Calculated properties

Compound & Case & Theory & Remark & Added area-specific resistance vs. the undoped boundary [fΩ m²] & Sharvin-corrected specific resistance [fΩ m²] & Electron reflection coefficient R (mean) [%] & G/A (Landauer) [×10¹⁵ S/m²] \\
\hline
Mo at the (10$\bar{1}$1)[1$\bar{2}$10] symmetric tilt grain boundary in hcp Ru & occupying Ru lattice sites, 2.53 solutes per nm² & PBEsol + Landauer transport & the same calculation in r2SCAN missed its lab check on pure metals' clean boundaries; may not be converged & 0.055 & 0.339 & 35.4 & 1.044 \\
N impurity at an interstitial site in the Σ75 asymmetric GB of fcc Cu, θ = 52.2°, (3 $\bar{4}$ 0)/(2 $\bar{1}$1 10) & site 12 of 90, sorted from most to least stable with an ML potential, 1.04 solute atoms nm⁻² & r2SCAN + Landauer transport & this method missed its lab check on pure metals' clean boundaries & 0.145 & 0.341 & 28.5 & 0.8353 \\